Computed values

the gas-phase ion-pair formation e⁻ + P(NMe2)3 → P(NMe2)2⁺ + NMe2⁻ + e⁻ | r2SCAN-D4//ωB97X-D3(BJ) (remark: not checked against measurements) | thermochemical threshold energy at 0 K: 7.73 eV
amorphous In-Zn oxide (In:Zn = 1:5), Zn atom (bonded to 4 O; 3.95 Å from the defect) at interstitial H (charge -1; as H on metal; nearest metals Zn at 1.7 Å, Zn at 1.9 Å, In at 2.5 Å, Zn at 2.6 Å and Zn at 2.7 Å) | r2SCAN (remark: such values missed their lab check; a learned potential made the glass; usually not the lowest form at this charge; the sign means little, as η is near 1) | quadrupole coupling C_Q of ⁶⁷Zn: 28.3 MHz | field-gradient asymmetry η: 0.92
amorphous In-Ga-Zn oxide (In:Ga:Zn = 3:1:1), O atom (bonded to 1 In and 3 Zn; 2.96 Å from the defect) at an O vacancy holding one H (charge -1; as H on metal; the missing O was bonded to 2 In and 1 Zn; nearest metals In at 1.6 Å, In at 2.1 Å, In at 2.2 Å, Zn at 2.6 Å and Zn at 3.1 Å) | LAK on r2SCAN geometries (remark: such values missed their lab check; a learned potential made the glass; it may ionize in a larger cell; metals trap two of the electrons, and in HSE06 such forms are almost never as stable as charge +1) | quadrupole coupling C_Q of ¹⁷O: -3.29 MHz
amorphous indium-zinc oxide (5:1 In:Zn), O atom (bonded to 3 In at 2.05 to 2.14 Å), pristine structure from quench run 2 | LAK on r2SCAN geometries (remark: such values missed their lab check; a learned potential made the glass) | quadrupole coupling C_Q of ¹⁷O: 4.62 MHz
one Ti atom on free-standing monolayer 1H-MoSe2 with O in place of one Se of the upper face, at its deepest site | r2SCAN+rVV10 | height above the sheet's mid-plane: 2.04 Å | Bader charge of Ti: 1.42 e | Hirshfeld moment of Ti: 0.90 μB | net spin moment: 2 μB | shortest Ti-O distance: 1.78 Å | shortest Ti-Mo distance: 2.53 Å
zinc-blende Ge0.5Si0.5, La_Ge, ordered supercell, defect charge -1, La displaced from the lattice site, akin to a vacancy–interstitial complex | r2SCAN (remark: rough, as an atom is too loosely held to be harmonic) | on-site force constant of La (softest direction): 4.5 eV/Å² | on-site force constant of La (intermediate direction): 5.5 eV/Å² | on-site force constant of La (stiffest direction): 12.8 eV/Å²
Si30B8O72 model of borosilicate glass with four B for every 15 Si, reaction B-O + NH3 → B-NH2 + H-O of one molecule with one B-O bond, attack on B in one BO3 unit, breaking a representative 1.36 Å bond to the O that bridges 1 B and 1 Si at 145° | rev-vdW-DF2 on r2SCAN+rVV10 geometries (remark: barely checked against measurements; the glass is a bond-switching model; probably about 0.2 eV too low, to judge by coupled cluster on molecules) | transition-state energy (relative to the free gas and the empty glass): 0.79 eV
clean NiSi(010) surface (indexed in Pnma with b as the shortest axis), C atom (bonded to H and 2 C, and to Ni of the surface) of intact adsorbed acetylacetone (enol), 0.89 nm⁻² coverage | RPBE ΔSCF on r2SCAN+rVV10 geometries (remark: its lab check passed, but had no case like this; the thin slab distorts; the surface is metastable, as it has a lower form) | core-level C 1s binding energy (from the Fermi level, calibrated to one measured line): 284.69 eV
thermally activated (plasma-free) ALD of Al3Ti on Al3Ti(110) with Al termination, half-cycles in the order TiI4, AlH(CH3)2, doses: 10 Pa for 2 s then 100 Pa for 10 s, with 5 s purges | a mean-field microkinetic model on r2SCAN+rVV10//rev-vdW-DF2 (worse than guessing on published processes) (remark: this model missed its lab check; saturation is unsure, as dense layers rebuild the surface; the cycles deposit an excess of the co-reactant's metal, with solid C favoured; the amount may depend on the film's assumed reach; the co-reactant alone keeps depositing its own metal) | net Al growth per cycle (400 °C): 440000 atoms/nm² | net Ti growth per cycle (400 °C): 0.00 atoms/nm²
amorphous Ta2O5 with 4.7 OH/nm², reaction [C6H6N]* + MoCl5 → Cl* + [C6H6N]MoCl4 at a full inhibitor layer of aniline (bound by aniline + OH* → C6H6N* + H2O; 3.9 per nm²), less one molecule per cell,, slab cell with a surface area of 1.27 nm² | HSE06-D3(BJ)//r2SCAN+rVV10 (remark: not checked against measurements; an unconfirmed saddle; one patch of a glass that a learned potential made; the adsorbed precursor is ionized, so this holds only at about one per cell; the slab has a lower form) | activation barrier (from the adsorbed state): 0.42 eV
a-InGaZnO4 cooled at a rate of 270 × 10¹² K/s, O atom (neighbours Zn at 1.88 Å (which has 4 O), Zn at 1.92 Å (4 O), Zn at 1.98 Å (4 O), Zn at 2.14 Å (5 O); 3.51 Å from the defect) at an O vacancy (charge 0; the missing O was bonded to 1 In, 1 Ga and 2 Zn; nearest metals Zn at 1.7 Å, Zn at 1.7 Å, Ga at 1.7 Å, In at 2.4 Å and In at 3.4 Å) | HSE06 ΔSCF on r2SCAN geometries (remark: not checked against measurements; a learned potential made the glass; includes a lasting rearrangement of the glass) | core-level O 1s binding-energy shift (relative to its element's mean in the defect-free film): -0.36 eV
2H-WSe2 [P63/mmc], Rh_W | HSE06 | distance from the Rh atom to its nearest neighbour, Se (charge -2): 2.39 Å | displacement of the Rh atom from the lattice site (charge -2): 0.67 Å